MoMnInC [P-3m1] was studied in DFT (r2SCAN), where its density of states within about 0.4 eV of the Fermi level equals 0.437 states/eV per atom, its spin polarisation near the Fermi level equals -16.39 % and its largest spin moment on one atom equals 2.569 μB.